Calculated properties

At the WC level, In2AlP3 [C2/m] (+2.25% biaxial strain in the (001) plane, other dimensions held) shows a density of electronic states g(E) within roughly 0.2 eV on either side of the Fermi level of 0.325 states/eV per atom and a mean in-plane stress (negative in compression) of 3.591 GPa.
At the DFT-HSE06 level, pyrochlore lead pyrotantalate shows a theoretical energy band gap of 2.5 eV.
According to DFT-PBEsol, Mo4WAl [C2/m] (+2% biaxial strain in the (001) plane) has a density of electronic states g(E) within roughly 0.2 eV on either side of the Fermi level of 0.604 states/eV per atom, a strain-induced change in total energy of 16.18 meV per atom and a mean in-plane stress (negative in compression) of 8.145 GPa.
According to DFT-HSE06, Pd₂Zn₃ [P3̄m1] (under biaxial strain of +1% in the (0001) plane) has a density of electronic states g(E) within roughly 0.2 eV on either side of the Fermi level of 0.268 states/eV per atom.
According to MGGAC, Al₂SSe₂ [I4₁md] has a conduction-band effective mass of 0.43 m0.
At the DFT-PBEsol level, InFeB₂O₆ [R3̄] (++− spin pattern) shows a magnetic moment per atom of 0.2 μB/atom.
According to mBEEF, HfZr2TiN2 [Amm2] has a density of electronic states g(E) within roughly 0.2 eV on either side of the Fermi level of 0.472 states/eV per atom.
At the DFT-PBEsol level, Fe₂AgSe₂ [I4/mmm] shows a formation enthalpy of 0.0 eV per atom.